Calculated properties

compound; symmetry; theory; remark; highest-frequency Γ mode without LO–TO splitting [1/cm]
BiScNa₂S₄; P2/m; r²SCAN+D3(BJ)-ATM; without LO-TO splitting; 294
Co₃VSe₄; P4̄3m; hybrid DFT (HSE06); without LO-TO splitting; 364
CaRaSe₂; R3̄m; DFT (PBEsol); without LO-TO splitting; 199
Zn₃MgSe₄; P4̄m2; DFT (r2SCAN); without LO-TO splitting; 333